Simulation summary

Pt6NiZn2 (010) (space group Fmmm, no. 69), 11.2-Å-thick slab
functional: GGA-PBEsol
surface energy per unit area: 2.06 J m-2

In4Sc2Ag5Pd (space group I4mm, no. 107)
functional: MACE-MPA-0 (machine-learned potential)
remark: doubtful: it relaxed to a cell whose proportions differ from the given one's by over 8%
E_f: -0.23 eV/atom